* CuTl5 (P4/mmm): BEEF-vdW cell volume per atom 29.1 A^3/atom
* HfTa2W8 (C2/m), +1.5% [001] uniaxial strain, lateral dimensions fixed: DFT (r2SCAN) average nearest-neighbour interatomic distance 2.757 Å, shortest bond length from Ta to its first coordination sphere 2.739 Å, longest Ta–X distance (X = first-shell neighbor) 3.270 Å
* LaGeBi2 (P4/mmm): DFT (r2SCAN) elastic modulus C44 26.83 GPa, Poisson's ratio (Hill) 0.338, polycrystalline longitudinal elastic wave velocity vl 3.085 km s⁻¹, transverse sound velocity vt of the polycrystalline aggregate 1.526 km s⁻¹, Debye temperature from elastic wave velocities 167.2 K
* YAg3Sb2 (P-3m1): DFT (r2SCAN) (remark: doubtful: so small a gap may close between the k-points) calculated band gap 0.03 eV
* NbAu (P4/mmm): mBEEF cell volume per atom 16.9 A^3/atom
* KNbSe2 (P6_3/mmc): optB88-vdW calculated band gap 0.68 eV
* In2Al5P7 (R3m): PET-OMAD-S (machine-learned potential) bulk modulus B 77 GPa
* ordered LaCoSi0.5Ge0.5P (P2_1/m), (010)-layered antiferromagnetic order: DFT (PBEsol) average DOS within approximately ±0.4 eV of the Fermi level 0.622 states/eV per atom, largest local magnetic moment (spin contribution) 0.000 Bohr magnetons, energy difference ΔE relative to the calculation started from ferromagnetic (FM) order 0.03 meV per Co atom